{"compound": "orthorhombic Ag4Al", "space_group": "#71", "system": "at 15 gigapascals", "method": "EAM (force field)", "remark": "without LO-TO splitting", "top zone-centre optical mode [cm⁻¹]": 296}
{"compound": "cubic NiSiGe", "space_group": "#216", "method": "DFT-PBEsol", "remark": "without LO-TO splitting", "top zone-centre optical mode [cm⁻¹]": 274}
{"compound": "orthorhombic W2Ta", "space_group": "#63", "system": "with the lattice vectors of W2Mo", "method": "DFT-r2SCAN", "remark": "without LO-TO splitting", "top zone-centre optical mode [cm⁻¹]": 232}
{"compound": "FeAl", "space_group": "Imma", "system": "+2% biaxial strain in the (001) plane", "method": "DFT-PBEsol", "remark": "without LO-TO splitting", "top zone-centre optical mode [cm⁻¹]": 381}